crystal; space group; case; method; remark; result
a-HfO2 (6.7 OH/nm²); -; reaction O-H* + Si(nPr)(OMe)3 → O-Si(nPr)(OMe)2* + MeOH (Si(nPr)(OMe)3 = trimethoxy(propyl)silane), 1.19 nm² cell, gas at 10 Pa; transition-state theory on rev-vdW-DF2//r²SCAN+rVV10; "this method missed its lab check on sticking probabilities; one patch of a glass that a learned potential made"; "Arrhenius parameter Ea for the rate constant from the adsorbed state at 250 °C 0.48 eV; base-10 logarithm of the unimolecular rate constant from the adsorbed state in s⁻¹ at 250 °C 6.2; log10 of the reaction probability per surface collision at 250 °C -4.1"
amorphous multicomponent oxide with In, Ga and Zn cations in a mole ratio of 1:1:2; -; "O atom (bonded to 1 Ga and 3 Zn; to 1 Ga and 2 Zn without the defect; 2.58 Å from the defect) at an O vacancy holding two H (charge 0; as two H on metals; the missing O was bonded to 1 In, 1 Ga and 2 Zn; nearest metals In at 1.9 Å, Zn at 2.4 Å, Zn at 2.4 Å, Ga at 2.7 Å and Zn at 3.4 Å)"; LAK on r²SCAN geometries; "such values missed their lab check; a learned potential made the glass; includes a lasting rearrangement of the glass"; NQCC C_Q for ¹⁷O 2.03 MHz
O dangling bond (backed by one Si) with Cl in place of the O near the interface of SiO2 on the polar faces of 4H-SiC; -; 3.3 Å into the amorphous SiO2 from interface 1, the Si face, (0001), of 4H-SiC against SiO2; hybrid DFT (HSE06); "one site in one model; shallow levels aren't counted"; stable charge state across the 4H-SiC band gap 0.00 e
bimolecular gas-phase insertion step SiF2 + SiH3N(CH3)2 → CH3N(CH3)SiH2SiHF2; -; -; PW6B95-D3(BJ)//ωB97X-D3(BJ); the same calculation in ωB97M-V missed its lab check on activation energies; enthalpy barrier at 298 K with respect to the free reactants on the singlet potential energy surface 55.2 kJ mol⁻¹
amorphous multicomponent oxide with In, Ga and Zn cations in a mole ratio of 5:1:3; -; "O atom (neighbours In at 2.08 Å (which has 5 O), In at 2.16 Å (6 O), In at 2.19 Å (5 O), In at 2.33 Å (6 O); 2.54 Å from the defect) at an O vacancy (charge 0; the missing O was bonded to 3 In and 1 Zn; nearest metals Zn at 1.6 Å, In at 2.0 Å, In at 2.2 Å, In at 2.4 Å and In at 3.6 Å)"; LAK on r²SCAN geometries; "such values missed their lab check; a learned potential made the glass; it may ionize in a larger cell; the sign means little, as η is near 1"; "NQCC C_Q for ¹⁷O -2.39 MHz; electric field gradient asymmetry parameter 0.99"
RhSi (rhodium monosilicide); No. 62; substitutional Ni impurity at the Si site; r²SCAN + defect scattering theory; "not checked against measurements; only the initial slope, as a whole at.% may add far less; it's magnetic in only some functionals"; "direction-averaged residual resistivity per atomic percent in the dilute limit 131 μΩ cm per at.%; Δρ0,a/c in the dilute limit 294 μΩ cm per at.%; residual resistivity increase per at.% of defects along [010], dilute limit 24.2 μΩ cm per at.%; residual resistivity increase per at.% of defects along [001], dilute limit 74.7 μΩ cm per at.%"
α-aluminum(III) oxide; -; substitutional Zr impurity at the Al site, charge -1, spin 1, about C3 symmetry, nucleus: Zr with 6 O at 2.12 to 2.23 Å, part of the defect and with the most spin; PBEsol on HSE06 geometries; "hardly checked against measurements for such a metal; much of the isotropic part may be the PAW potential's error; the isotropic part is numerically unsure by about 3 MHz; the orbital term is left out, and may be large; the isotropic part lacks core polarization"; isotropic component of the ⁹¹Zr hyperfine tensor 97.5 MHz
reaction cyclo[C(CH2CH3)CH2CHCHCHCH]* → PhEt* + H* on Mo(111); -; PhEt: ethylbenzene; harmonic transition-state theory on RPBE//rev-vdW-DF2; -; "lg(k_fwd/s⁻¹) at 200 °C 9.0; lg(k_fwd/s⁻¹) at 300 °C 9.7; lg(k_fwd/s⁻¹) at 400 °C 10.2; log₁₀(k_−1/s⁻¹), reverse step, per site with θ = 1 for each reacting adsorbate, T = 300 °C 5.4"